{"compound": "ordered ScTe0.5Se0.5(11-20) surface", "space_group": "P-6m2", "system": "7.7 Å thick layer", "method": "HSE06", "remark": "doubtful: it includes the strain energy of another functional's geometry", "surface energy σ [J/m^2]": 0.75}
{"compound": "Ti2Co4GaAl", "space_group": "P4/mmm", "system": "Hg substituting for Al, 1 in 4", "method": "r²SCAN", "lattice parameter along the a axis [Å]": 4.119, "c [Å]": 5.823, "⟨d⟩ from the doped site to its 8 NNs [Å]": 2.616, "relative change in volume per atom [%]": 1.514}
{"compound": "BaLaAu4", "system": "(11-20) surface slab, thickness t ≈ 7 Å (ordered-cell indices), Ag substitution at the outermost Au sites", "method": "HSE06", "work function Φ [eV]": 3.23}
{"compound": "MgCN2(11-20) surface", "space_group": "P63/mmc", "system": "6.5 Å thick layer", "method": "HSEsol", "VBM depth below vacuum [eV]": 6.32}
{"compound": "Pd13Ni2", "space_group": "P-1", "system": "V(Pd)× (site 4 of 7), 30 atoms/cell", "method": "PBEsol", "D(E) averaged from about 0.4 eV below to about 0.4 eV above EF [states/eV per atom]": 1.580, "degree of spin polarisation around EF [%]": -28.44, "total spin magnetic moment of the cell [μB]": 11.11, "maximum atom-resolved spin moment [μB]": 0.988}
{"compound": "Ca2ZnNSb", "space_group": "P21/m", "method": "HSEsol", "cell volume per atom [Å3/atom]": 21.3}
{"compound": "Rb2LaNb2O7Cl", "space_group": "P4/mmm", "system": "N(O) (6-fold site), dopant: N, 7.14%", "method": "HSE06", "remark": "doubtful: differences from other cells or methods may come from unequal k-meshes, smearings or other settings", "maximum atom-resolved spin moment [μB]": 0.675}
{"compound": "w-AlN", "system": "Ag(Al), 1 out of 36", "method": "r²SCAN", "total spin magnetic moment of the cell [μB]": 2, "maximum atom-resolved spin moment [μB]": 0.401}